First-principles data

crystal & theory & remark & result \\
\hline
cubic TbHg(111) deposited on rhombohedral Sr$_3$P$_2$O$_8$(0001) & r2SCAN+rVV10 & this method failed a lab check: work of separation & work of separation W$_{sep}$ 1.25 J m-2 \\
tetragonal NbPd$_3$(112) deposited on hexagonal Mg(10-10), coincidence cell 4 & r2SCAN+rVV10 & - & work of separation W$_{sep}$ 2.73 J m-2; minimum interfacial distance 2.46 Å; V$_{CPD}$ 1.37 eV \\
cubic BeSe(110) deposited on hexagonal AlN(11-20) & r2SCAN+rVV10 & - & work of separation W$_{sep}$ 0.678 J m-2; minimum interfacial distance 1.58 Å; interface dipole Δ 1.30 eV \\
cubic Cu$_3$Au(100) deposited on bcc Ta(100) & r2SCAN+rVV10 & - & work of separation W$_{sep}$ 3.88 J m-2; minimum interfacial distance 2.57 Å; V$_{CPD}$ 0.712 eV \\
trigonal Ta$_2$C(01-11) deposited on cubic CoGa(110) & r2SCAN+rVV10 & - & work of separation W$_{sep}$ 3.34 J m-2; minimum interfacial distance 2.00 Å; V$_{CPD}$ -0.518 eV \\
rhombohedral B$_{13}$C$_2$(01-12) deposited on fcc Au(111), coincidence cell 2 & r2SCAN+rVV10 & - & work of separation W$_{sep}$ 2.96 J m-2; minimum interfacial distance 2.12 Å; V$_{CPD}$ 0.0355 eV \\
cubic CdS(100) deposited on rhombohedral CuGaO$_2$(01-12) & r2SCAN+rVV10 & - & work of separation W$_{sep}$ 0.665 J m-2; minimum interfacial distance 2.26 Å; interface dipole Δ -0.253 eV \\
cubic TiN(100) deposited on orthorhombic Sr$_3$Sn$_2$O$_7$(100) & r2SCAN+rVV10 & this method failed a lab check: work of separation & work of separation W$_{sep}$ 0.999 J m-2 \\